Simulation summary

When the Al-rich antiphase boundary on (1 0 0) with displacement vector 1/2[1 -1 1] in CsCl-type ScAl is calculated with PBEsol (remark: not checked against measurements), the APBE at the chemical potential of elemental Al is 0.562 J/m^2.
When the Al-rich antiphase boundary on (1 1 1) with displacement vector 1/2[1 0 0] in fluorite PtAl2 is calculated with PBEsol (remark: not checked against measurements), the APBE at the chemical potential of elemental Al is 0.625 J/m^2.
When the a fault with a vector of about [0.45 -0.41 0.5], which began as the Al-rich antiphase boundary on (2 1 0) with displacement vector 1/2[1 -1 1] in CsCl-type RuAl is calculated with PBEsol (remark: not checked against measurements; it slid to another displacement vector as it relaxed), the APBE at the chemical potential of elemental Al is -0.199 J/m^2.
When the antiphase boundary on (1 1 0) with displacement vector 1/2[1 -1 0] in L12 Al3Lu is calculated with PBEsol (remark: not checked against measurements), the antiphase boundary (APB) energy is 0.633 J/m^2.
We ran PBEsol on the Sc-rich antiphase boundary on (1 0 1) with displacement vector 1/2[1 -1 0] in L12 Al3Sc (remark: not checked against measurements) and found that its APBE at the chemical potential of elemental Al is 0.859 J/m^2.
When the Si-rich antiphase boundary on (0 0 1) with displacement vector 1/3[0 0 -1] in C11b MoSi2 is calculated with PBEsol (remark: not checked against measurements), the APBE at the chemical potential of elemental Si is 2.033 J/m^2.
We ran PBEsol on the Ni-rich antiphase boundary on (1 1 1) with displacement vector 1/2[1 -1 1] in CsCl-type NiAl (remark: not checked against measurements) and found that its APBE at the chemical potential of elemental Al is 1.725 J/m^2.
We ran RPBE on the Os-rich antiphase boundary on (1 0 0) with displacement vector 1/2[1 -1 1] in CsCl-type OsAl (remark: not checked against measurements) and found that its APBE at the chemical potential of elemental Al is 1.677 J/m^2.
We ran RPBE on the fault with a rigid-body translation of about [0.7 -0.7 0.5] originating from a 1/2[1 -1 1] antiphase domain boundary on (1 1 0) in CsCl-structure RhAl (remark: not checked against measurements; it slid to another displacement vector as it relaxed) and found that its antiphase boundary (APB) energy is 0.598 J/m^2.
We ran RPBE on the antiphase boundary on (1 1 0) with displacement vector 1/2[1 -1 0] in L12 Al3Li (remark: not checked against measurements) and found that its antiphase boundary (APB) energy is 0.123 J/m^2.
When the fault with a rigid-body translation of about [0.34 -0.32 0.29] originating from a 1/2[1 -1 1] antiphase domain boundary on (1 2 1) in CsCl-structure IrAl is calculated with PBEsol (remark: not checked against measurements; it slid to another displacement vector as it relaxed), the antiphase boundary (APB) energy is 1.045 J/m^2.
We ran PBEsol on the Al-rich antiphase boundary on (1 1 1) with displacement vector 1/2[1 0 0] in fluorite AuAl2 (remark: not checked against measurements) and found that its APBE at the chemical potential of elemental Al is 0.773 J/m^2.
When the antiphase boundary on (0 1 1) with displacement vector 1/2[1 0 0] in fluorite CoSi2 is calculated with r²SCAN (remark: not checked against measurements), the antiphase boundary (APB) energy is 0.376 J/m^2.
We ran RPBE on the Si-rich antiphase boundary on (1 1 1) with displacement vector 1/2[1 0 0] in fluorite NiSi2 (remark: not checked against measurements) and found that its APBE at the chemical potential of elemental Si is 0.815 J/m^2.